Calculated properties

Calculations on IrAuS4 [P2/m, monoclinic] ((001) in-plane biaxial strain of +1.5%) with DFT-HSE06 yield a volume of 19.3 Å³ per atom.